Calculated properties

## bimolecular gas-phase abstraction step CH₃ + In(CH₃)₃ → CH₄ + In(CH₂)(CH₃)₂
CCSD(T)//ωB97X-D3(BJ) results
remark: the same calculation in ωB97M-V missed its lab check on activation energies; its basis overbinds saddles with such heavy atoms, so the barrier is probably too low
ΔH‡(298 K) relative to separated reactants on the doublet surface: 49.8 kJ mol⁻¹

## zinc-blende GeSi, B dopant on a Si site (B_{Si}), ordered model, charge -1, no free-carrier scattering, 1e20 defects/cm³
PBEsol (partly with r2SCAN force constants) + T-matrix and Boltzmann transport results
remark: the same calculation in r2SCAN missed its lab check on dopants that give free carriers; the real, disordered material conducts heat much less well
lattice thermal conductivity reduction at 300 K: 21 %
added lattice thermal resistivity Δ(1/κ_L) at 300 K: 2.4 m K/kW

## bare Ru(0001), reaction Ru(tmm)(CO)3 → Ru(tmm)(CO)2* + CO* (Ru(tmm)(CO)3 = tricarbonyl(trimethylenemethane)ruthenium) at a full inhibitor layer of 1,3-dimethylimidazol-2-ylidene (bound by IMe → C5H7N2* + ½ H2; 3.8 per nm²), 1.57 nm² cell, gas at 10 Pa
transition-state theory on r2SCAN+rVV10 results
remark: not checked against measurements; from a constrained structure, not a true saddle; with estimated vibrations
log10 of the prefactor of the reaction from the adsorbed state in s⁻¹ at 250 °C: 12.5
log10[k(250 °C)/s⁻¹] for the adsorbed precursor state reacting: -26.1

## OH-terminated α-cristobalite SiO₂(101) bearing 4.9 single Si–OH groups per square nanometer, Si atom (in a molecule with no bond to the surface; bonded to 3 O and C) of intact adsorbed SiPh(OMe)3, coverage 0.61 per nm²
HSE06 ΔSCF on r2SCAN+rVV10 geometries results
remark: its lab check passed, but had no case like this
Si 2p3/2 XPS binding energy referred to the vacuum level of the surface before adsorption and calibrated to a single measured peak: 108.10 eV
silicon 2p3/2 core-electron binding energy shift (ΔCEBE) from the same level in the substrate: -0.60 eV

## CH₃OH* + Br* → CH₃O* + HBr* on Mo(321)
harmonic transition-state theory on optB88-vdW//rev-vdW-DF2 results
remark: the same calculation in rev-vdW-DF2 missed its lab check on barriers
log10 of the forward reaction rate per site in s⁻¹ at unit coverages and 200 °C: 1.9
log10 of the forward reaction rate per site in s⁻¹ at unit coverages and 300 °C: 3.8
log10 of the forward reaction rate per site in s⁻¹ at unit coverages and 400 °C: 5.1
log10 of the reverse reaction rate per site in s⁻¹ at unit coverages and 300 °C: 11.1

## one I atom filling a single Al vacancy in the top atomic layer of the Al-terminated (110) facet of Al₃Ti, I relaxes off the site
rev-vdW-DF2 results
remark: this method missed its lab check on pure metals
substitutional formation energy E_f (μ_I from gaseous HI minus 1/2 H₂, μ_Al from bulk solid Al): -0.69 eV
segregation energy relative to the equivalent site 5.4 Å below the surface (negative if this site is favored): -2.34 eV

## hydroxylated bixbyite In2O3(111), with 3.4 bridging OH per nm², N atom (in C9H24HfN3; bonded to 2 C and Hf; accepting an H bond from O) of the adsorbed product of the step O-H* + Hf(NEtMe)4 → O-Hf(NEtMe)3* + HNEtMe, coverage 0.56 per nm²
HSE06 ΔSCF on r2SCAN+rVV10 geometries results
remark: not checked against measurements; the product may have lower forms; less sure, as electrons probably drifted into a level that the hole pulls down
N 1s CLS (reference: N bound to 2 C and 1 Hf in gas-phase TEMAHf): -0.94 eV

## Σ5 (430)/(100)[001] asymmetric tilt grain boundary in bcc W
PBEsol + Landauer transport results
remark: the same calculation in r2SCAN missed its lab check
RA product: 1.31 fΩ m²
mean probability of electron backscattering into the (430) grain for incidence from that grain: 53.5 %
mean probability of electron backscattering into the (100) grain for incidence from that grain: 56.6 %
Landauer conductance per unit area: 0.4191 ×10¹⁵ S/m²

## diamond cubic Si [Fd-3m], interstitial Cr, charge +1, spin 5/2, about Td symmetry
r2SCAN on HSE06 geometries results
total spin population on the Cr atoms: 3.73 electrons
total spin population on the Si atoms: 1.27 electrons

## a-InGaZnO₄ (cooling rate 270 K/ps), O atom (of a hydroxyl; neighbours Zn at 2.08 Å (which has 4 O), In at 2.22 Å (6 O), In at 2.25 Å (6 O); H at 0.971 Å; 0.97 Å from the defect) at interstitial H (charge +1; as a hydroxyl; nearest metals In at 2.7 Å, Zn at 2.8 Å, In at 2.8 Å, In at 3.1 Å and In at 3.1 Å), 1 eV broadening, energy scale calibrated to ZnO's measured peak
r2SCAN with a full core hole results
remark: not checked against measurements; a learned potential made the glass; includes a lasting rearrangement of the glass
O K-edge XANES peak height (absolute cross section, peak 1 of 3): 1.23 Mb
O K-edge XAS intensity at the top of peak 2 of 3 (as a cross section): 1.16 Mb
O K-edge XAS peak height (absolute cross section, 3rd of 3 peaks): 0.38 Mb

## Nb [Im-3m, No. 229], Cl interstitial (Clᵢ)
RPBE results
remark: not checked against measurements
formation energy relative to the most stable Cl site: 0.00 eV

## gas-phase reaction BCl2(NEt2) → BHCl2 + EtN=CHMe
PBE0-D3(BJ) results
remark: not checked against measurements
single-step enthalpy barrier at 298 K: 238.9 kJ mol⁻¹
molar entropy of activation for one step at 298 K and 1 bar: -1 J/(mol K)

## Pd5InSe [P4/mmm], r2SCAN structure
r2SCAN meta-GGA results
product of bulk resistivity and electron mean free path for current along a, with constant mean free path: 19.3 ×10⁻¹⁶ Ω m²
product of bulk resistivity and electron mean free path for current along c, with constant mean free path: 18.5 ×10⁻¹⁶ Ω m²
ρλ product (constant mean free path, from the direction-averaged conductivity): 19.0 ×10⁻¹⁶ Ω m²

## tetragonal (P42/nmc) Hf0.5Zr0.5O2 with Ca on 6.25% of the cation sites and compensating vacancies on 3.12% of the O sites, clamped to the polar phase's (111) plane at +2% biaxial strain, in its own lowest orientation, one quasi-random Hf15Zr15Ca2O62 cell
r2SCAN meta-GGA results
remark: not checked against measurements; the tetragonal cell is distorted, and is tetragonal only on average
smallest pseudocubic lattice constant: 5.128 Å
intermediate pseudocubic lattice constant: 5.135 Å
maximum pseudocubic lattice parameter: 5.235 Å

## isolated Ca⁰–Tc⁰ atom pair, lowest electronic state found, relative to the separate atoms
scalar-relativistic LDA results
remark: not checked against measurements
pair potential V(r) at r = 2 Å: -1.923 eV
pair potential V(r) at r = 2.2 Å: -2.165 eV

## Al₂MgO₄ spinel [Fd-3m, No. 227], Hf dopant on an Al site (Hf_{Al})
HSE06 hybrid DFT results
remark: a lower state may be missing; a further charge may be stable; this method missed its lab check
most positive stable charge state: 1 e
lowest stable charge state q: -1 e